First-principles data

We ran PBEsol on monoclinic AuCs$_{2}$CuSe$_{2}$ (space group #12) and found that its lowest optical phonon at the zone centre (negative if imaginary) is 22.99 cm⁻¹. When Mg4YAg (space group Pmma) is calculated with PET-MAD-S 1.6 (machine-learned potential), the lowest optical phonon at the zone centre (negative if imaginary) is 68.24 cm⁻¹. We ran PBEsol on orthorhombic Al$_{6}$Au$_{2}$Pd (space group #71) and found that its lowest optical phonon at the zone centre (negative if imaginary) is 73.01 cm⁻¹. When trigonal AuInNi$_{2}$Sb (space group #156) is calculated with MACE-MPA-0 (machine-learned potential), the lowest optical phonon at the zone centre (negative if imaginary) is 61.75 cm⁻¹.